First-principles data

1. the aqueous equilibrium [Sn(OH)6]²⁻ + H4SiO4 ⇌ [Sn(H3SiO4)(OH)5]²⁻ + H2O, ligand, in any protonation state: silicate: ωB97M-V/SMD//B3LYP-D4 with no outer waters (remark: not checked against measurements, and ωB97M-V/SMD's mean absolute error on binding constants is 8.1 log units) log10 of the equilibrium constant at 25 °C 6.1, standard Gibbs energy of reaction at 25 °C -34.6 kJ/mol
2. ligand-exchange equilibrium [B(OH)3] + C2H4O2 ⇌ [B(C2H3O2)(OH)2] + H2O in water, ligand, in any protonation state: acetate: ωB97M-V/SMD//B3LYP-D4 with 12 explicit outer waters plus a DLPNO-CCSD(T) correction found without them (remark: not checked against measurements, and ωB97M-V/SMD's mean absolute error on binding constants is 1.8 log units) log10 of the equilibrium constant at 25 °C -4.6
3. the aqueous equilibrium [Ti(OH)4(H2O)2] + C5H2F6O2 ⇌ [Ti(C5HF6O2)(OH)3(H2O)] + 2 H2O, ligand, in any protonation state: hexafluoroacetylacetonate: ωB97M-V/C-PCM//B3LYP-D4 with no outer waters (remark: not checked against measurements, and ωB97M-V/SMD's mean absolute error on binding constants is 8.1 log units) log10 of the equilibrium constant at 25 °C 11.3
4. aqueous equilibrium [B(OH)4]⁻ + H3PO4 ⇌ [B(HPO4)(OH)2]⁻ + 2 H2O, ligand, in any protonation state: phosphate: PBE0-D3(BJ)/SMD//B3LYP-D4 with no outer waters (remark: not checked against measurements, and ωB97M-V/SMD's mean absolute error on binding constants is 8.1 log units) log10 of the equilibrium constant at 25 °C 12.7
5. [HfCl2(OH)4]2- + Cl- + H+ = [HfCl3(OH)3]2- + H2O (aqueous): PBE0-D3(BJ)/SMD//B3LYP-D4 with no outer waters and a literature proton hydration energy (remark: not checked against measurements, and ωB97M-V/SMD's mean absolute error on binding constants is 8.1 log units) log10 of the equilibrium constant at 25 °C 12.8
6. the aqueous equilibrium [BF(OH)2] + HF ⇌ [BF2(OH)(H2O)]: LC-ωPBE-D3(BJ)/SMD//B3LYP-D4 with no outer waters (remark: not checked against measurements, and ωB97M-V/SMD's mean absolute error on binding constants is 8.1 log units) log10 of the equilibrium constant at 25 °C 2.2
7. ligand-exchange equilibrium [Hf(OH)4(H2O)2] + H4SiO4 ⇌ [Hf(H3SiO4)(OH)3(H2O)2] + H2O in water, ligand, in any protonation state: silicate: DLPNO-CCSD(T)/CBS//B3LYP-D4 plus ωB97M-V/SMD solvation with no outer waters (remark: not checked against measurements, and ωB97M-V/SMD's mean absolute error on binding constants is 8.1 log units) log10 of the equilibrium constant at 25 °C 4.1
8. aqueous equilibrium [TiO(H2O)5]²⁺ + Cl⁻ + H⁺ ⇌ [TiCl(OH)(H2O)4]²⁺ + H2O: ωB97M-V/C-PCM//B3LYP-D4 with no outer waters and a literature proton hydration energy (remark: not checked against measurements, and ωB97M-V/SMD's mean absolute error on binding constants is 8.1 log units) log10 of the equilibrium constant at 25 °C -7.5
9. the aqueous equilibrium [TiO(C2O4)(OH)2]²⁻ + C2H2O4 ⇌ [Ti(C2O4)2(OH)2]²⁻ + H2O, ligand, in any protonation state: oxalate: ωB97M-V/C-PCM//B3LYP-D4 with no outer waters (remark: not checked against measurements, and ωB97M-V/SMD's mean absolute error on binding constants is 8.1 log units) log10 of the equilibrium constant at 25 °C 20.5
10. reaction [Ge(OH)6]²⁻ + H3PO4 ⇌ [Ge(HPO4)(OH)4]²⁻ + 2 H2O in aqueous solution, ligand, in any protonation state: phosphate: DLPNO-CCSD(T)/CBS//B3LYP-D4 plus ωB97M-V/SMD solvation with no outer waters (remark: not checked against measurements, and ωB97M-V/SMD's mean absolute error on binding constants is 8.1 log units) log10 of the equilibrium constant at 25 °C 26.6
11. ligand-exchange equilibrium [Hf(OH)4(H2O)2] + NH2OH ⇌ [Hf(NH2O)(OH)3(H2O)2] + H2O in water, ligand, in any protonation state: hydroxylamine: r²SCAN-D4/SMD//B3LYP-D4 with no outer waters (remark: not checked against measurements, and ωB97M-V/SMD's mean absolute error on binding constants is 8.1 log units) log10 of the equilibrium constant at 25 °C 3.3
12. aqueous equilibrium [ZrF2(OH)2(H2O)2] + HF + H2O ⇌ [ZrF3(OH)(H2O)4]: ωB97M-V/SMD//B3LYP-D4 with 12 explicit outer waters plus a DLPNO-CCSD(T) correction found without them (remark: not checked against measurements, and ωB97M-V/SMD's mean absolute error on binding constants is 1.8 log units) log10 of the equilibrium constant at 25 °C 5.8
13. aqueous ligand exchange reaction [MoO4]²⁻ + C6H8O7 → [MoO2(C6H5O7)(OH)]²⁻ + H2O, ligand, in any protonation state: citrate: ωB97M-V/SMD//B3LYP-D4 with no outer waters (remark: not checked against measurements, and ωB97M-V/SMD's mean absolute error on binding constants is 8.1 log units) log10 of the equilibrium constant at 25 °C 14.1, standard Gibbs energy of reaction at 25 °C -80.4 kJ/mol
14. aqueous-phase complexation reaction NbO(OH)3(H2O)2 + C2H4O2 ⇌ NbO(C2H3O2)(OH)2(H2O) + 2 H2O, ligand, in any protonation state: acetate: PBE0-D3(BJ)/SMD//B3LYP-D4 with 12 explicit outer waters (remark: not checked against measurements, and ωB97M-V/SMD's mean absolute error on binding constants is 1.8 log units) log10 of the equilibrium constant at 25 °C 1.5
15. aqueous-phase conversion of [WO(OH)3(H2O)2] to [WOCl(OH)2(H2O)2] with uptake of Cl⁻ and H⁺ and release of H2O: ωB97M-V/SMD//B3LYP-D4 with 12 explicit outer waters (remark: not checked against measurements, and ωB97M-V/SMD's mean absolute error on binding constants is 1.8 log units) log10 of the equilibrium constant at 25 °C 0.4, standard Gibbs energy of reaction at 25 °C -2.3 kJ/mol
16. the aqueous equilibrium [NbO(OH)4(H2O)]⁻ + HF ⇌ [NbOF(OH)3(H2O)]⁻ + H2O: ωB97M-V/SMD//B3LYP-D4 with no outer waters (remark: not checked against measurements, and ωB97M-V/SMD's mean absolute error on binding constants is 8.1 log units) log10 of the equilibrium constant at 25 °C 11.6, standard Gibbs energy of reaction at 25 °C -65.9 kJ/mol
17. exchange reaction HF + [TeOF3(OH)2]⁻ ⇌ H2O + [TeOF4(OH)]⁻ in aq. solution: ωB97M-V/C-PCM//B3LYP-D4 with no outer waters (remark: not checked against measurements, and ωB97M-V/SMD's mean absolute error on binding constants is 8.1 log units) log10 of the equilibrium constant at 25 °C 3.2
18. the aqueous equilibrium [MoO3(H2SiO4)]²⁻ + H4SiO4 + H2O ⇌ [MoO3(H3SiO4)2(H2O)]²⁻, ligand, in any protonation state: silicate: PBE0-D3(BJ)/SMD//B3LYP-D4 with 12 explicit outer waters (remark: not checked against measurements, and ωB97M-V/SMD's mean absolute error on binding constants is 1.8 log units) log10 of the equilibrium constant at 25 °C -3.5
19. the aqueous equilibrium [TiCl3(OH)(H2O)2] + Cl⁻ + H⁺ ⇌ [TiCl4(H2O)2] + H2O: PBE0-D3(BJ)/SMD//B3LYP-D4 with 12 explicit outer waters (remark: not checked against measurements, and ωB97M-V/SMD's mean absolute error on binding constants is 1.8 log units) log10 of the equilibrium constant at 25 °C -7.4
20. [GeCl3(OH)3]2- + Cl- + H+ = [GeCl4(OH)2]2- + H2O (aqueous): PBE0-D3(BJ)/SMD//B3LYP-D4 with no outer waters and a literature proton hydration energy (remark: not checked against measurements, and ωB97M-V/SMD's mean absolute error on binding constants is 8.1 log units) log10 of the equilibrium constant at 25 °C 8.7
21. reaction of [Zr(OH)2(H2O)6]²⁺ with H3PO4 in water to give [Zr(H2PO4)(OH)(H2O)6]²⁺ and H2O, ligand, in any protonation state: phosphate: LC-ωPBE-D3(BJ)/SMD//B3LYP-D4 with no outer waters (remark: not checked against measurements, and ωB97M-V/SMD's mean absolute error on binding constants is 8.1 log units) log10 of the equilibrium constant at 25 °C 7.2
22. exchange reaction H2O2 + [Sb(OH)6]⁻ ⇌ H2O + [Sb(HO2)(OH)5]⁻ in aq. solution, ligand, in any protonation state: peroxide: LC-ωPBE-D3(BJ)/SMD//B3LYP-D4 with no outer waters (remark: not checked against measurements, and ωB97M-V/SMD's mean absolute error on binding constants is 8.1 log units) log10 of the equilibrium constant at 25 °C -0.7
23. exchange reaction HF + [TaOF3(OH)(H2O)]⁻ ⇌ H2O + [TaF4(OH)2]⁻ in aq. solution: ωB97M-V/SMD//B3LYP-D4 with no outer waters (remark: not checked against measurements, and ωB97M-V/SMD's mean absolute error on binding constants is 8.1 log units) log10 of the equilibrium constant at 25 °C 10.4, standard Gibbs energy of reaction at 25 °C -59.3 kJ/mol
24. aqueous-phase conversion of [TiOCl2(H2O)3] to [TiCl3(OH)(H2O)2] with uptake of Cl⁻ and H⁺ and release of H2O: DLPNO-CCSD(T)/CBS//B3LYP-D4 plus ωB97M-V/SMD solvation with no outer waters and a literature proton hydration energy (remark: not checked against measurements, and ωB97M-V/SMD's mean absolute error on binding constants is 8.1 log units; a structure keeps a stray imaginary mode) log10 of the equilibrium constant at 25 °C -0.5